Calculated properties

Calculations on PuBr3-type dysprosium chloride with r2SCAN+rVV10 yield a pressure shift rate of the highest-frequency vibrational mode of 4.0 cm-1/GPa, a Grüneisen parameter of the highest-frequency mode of 0.35, a lowest Grüneisen parameter among modes from 50 cm-1 upward of 0.21 and a bulk modulus B of 25 GPa. With r2SCAN+rVV10, we obtain for GaBa$_{2}$GeN (space group P2$_{1}$/m) a pressure shift rate of the highest-frequency vibrational mode of 7.1 cm-1/GPa, a Grüneisen parameter of the highest-frequency mode of 0.53, a lowest Grüneisen parameter among modes from 50 cm-1 upward of 0.0 and a bulk modulus B of 45 GPa. Calculations on Na$_{3}$SbO$_{3}$ (space group I-43m) with r2SCAN yield a pressure shift rate of the highest-frequency vibrational mode of 6.8 cm-1/GPa, a Grüneisen parameter of the highest-frequency mode of 0.46, a lowest Grüneisen parameter among modes from 50 cm-1 upward of 0.1 and a bulk modulus B of 46 GPa. Calculations on RuCaO$_{4}$ (space group I4$_{1}$/amd) with r2SCAN yield a pressure shift rate of the highest-frequency vibrational mode of 6.8 cm-1/GPa, a Grüneisen parameter of the highest-frequency mode of 0.59, a lowest Grüneisen parameter among modes from 50 cm-1 upward of -1.1 and a bulk modulus B of 76 GPa.